First-principles data

Crystal & Space group & System & Method & Remark & Result \\
\hline
scandium germanide (ScGe) & Cmcm, no. 63 & r2SCAN structure, axes c < a < b & r2SCAN with spin–orbit coupling & - & resistivity–mean free path product for transport along a, constant-λ approximation 50.3 ×10⁻¹⁶ Ω m²; ρ₀λ product along b (constant mean free path approximation) 29.4 ×10⁻¹⁶ Ω m²; product of bulk resistivity and electron mean free path for current along c, with constant mean free path 7.41 ×10⁻¹⁶ Ω m²; ρλ (constant λ, from direction-averaged σ) 15.9 ×10⁻¹⁶ Ω m² \\
HBr adsorbed on fluorinated bixbyite In2O3(111), with 3.4 bridging F per nm² & - & coverage 0.56 per nm², intact & r2SCAN+rVV10 & not checked against measurements; at best metastable, as a reacted form is lower in r2SCAN+rVV10 & adsorption energy (negative if bound) -0.53 eV \\
hydroxylated (0001) surface of α-Al$_{2}$O$_{3}$ with a bridging OH density of 15.3 nm⁻² & - & reaction (O)2Al(OiPr)* + H2O → (O)2Al(OH)* + iPrOH (co-reactant's ligand exchange; following O-H* + AlMe2(OiPr) → O-AlMe(OiPr)* + CH4 and then O-H* + O-AlMe(OiPr)* → (O)2Al(OiPr)* + CH4; the grafted Al is bonded to one Al, two O and one OH of the surface), 1.37 nm² cell & transition-state theory on HSE06-D3(BJ)//r2SCAN+rVV10 & r2SCAN+rVV10 missed its lab check on barriers; the products lie above the transition state & log10 k$_{ads}$→TS (k in s⁻¹) at 300 °C 8.6; log10 k$_{ads}$→TS (k in s⁻¹) at 400 °C 9.3 \\
reaction Al(acac)* → Al* + acac* on Al/Sc-terminated Al3Sc(111) & - & acac: acetylacetonate & optB88-vdW//rev-vdW-DF2 & the same calculation in rev-vdW-DF2 missed its lab check; DFT didn't follow the whole path & forward activation barrier from the adsorbed reactant 0.73 eV \\
clean (110) facet of W & - & 1,2,4-triazole adsorbed, 1.13 nm² cell & r2SCAN+rVV10 & - & molecular E$_{ads}$, negative for exothermic adsorption -2.57 eV \\
transfer of one O atom from adsorbed CH$_{3}$NC(CH$_{3}$)(O)NCH$_{3}$ to the Cu(111) surface to leave adsorbed Me-amd & - & Me-amd: N,N'-dimethylacetamidinate & harmonic transition-state theory on r2SCAN+rVV10//rev-vdW-DF2 & the same calculation in rev-vdW-DF2 missed its lab check on barriers & log10 k$_{f}$(200 °C) in s⁻¹ 11.9; log10 k$_{f}$(300 °C) in s⁻¹ 12.1; log10 k$_{f}$(400 °C) in s⁻¹ 12.3; log10 of the backward rate constant in site⁻¹ s⁻¹ at 300 °C and unit coverages -0.6 \\
c-BN & - & B vacancy, charge 0, spin 3/2, about Td symmetry & DFT-HSE06 & such values missed their lab check; not corrected for spin contamination; values under 150 MHz may be the supercell's & spin-spin dipolar zero-field splitting parameter D -1 MHz; spin-spin ZFS parameter abs(E$_{SS}$) 0.00 MHz \\
H$_{2}$O adsorbate on the Si termination of hexagonal MoSi$_{2}$(10$\bar{1}$1) & - & - & rev-vdW-DF2 & - & ΔZPE_ads 0.08 eV; net atoms-in-molecules (AIM) charge of the adsorbate -0.06 e; Δφ on adsorption at 1.07 nm² per adsorbate -0.36 eV; highest harmonic wavenumber of the adsorbate 3472 cm^-1 \\
Si(CH$_{3}$)$_{3}$(OH)/Mo(110) adsorption system & - & - & optB88-vdW//rev-vdW-DF2 & the same calculation in rev-vdW-DF2 missed its lab check & adsorption energy E$_{ads}$ (negative = bound) -1.09 eV; reaction energy of formation from gaseous CH$_{4}$, SiH$_{4}$, H$_{2}$O and H$_{2}$ -1.30 eV \\
one In atom on unsupported monolayer h-BN with one missing N atom & - & where it lands from below & r2SCAN+rVV10 & - & QTAIM charge of In 0.37 e; Hirshfeld atomic spin moment, In 0.00 Bohr magnetons; total magnetic moment 0 Bohr magnetons; d$_{min}$(In–B) 2.50 Å \\
polar Pca2₁ Hf$_{0.5}$Zr$_{0.5}$O$_{2}$ containing Sm on 12.5% of cation sites together with compensating O-site vacancies on 3.12% of O sites & - & stress-free, one quasi-random Hf14Zr14Sm4O62 cell, single domain, axis 1 the long one and 3 along the polarization as counted from fluorite & r2SCAN+rVV10 & not checked against measurements; the polar phase is strongly distorted; functionals disagree widely & piezo coefficient d33 0.6 pm/V; film piezoelectric modulus d33,f under substrate clamping, along c 0.22 pm/V \\
diamond-cubic Ge & Fd$\bar{3}$m, no. 227 & P-As pair (P$_\text{Ge}$–As$_\text{Ge}$), at the measured lattice, charge 0, atom: As with 3 Ge at 2.47 Å, part of the defect & HSE06 ΔSCF on r2SCAN geometries & such values missed their lab check; one k-point can split like atoms by about 0.3 eV & As 3d core-level shift with respect to As_Ge in the +1 charge state -0.99 eV \\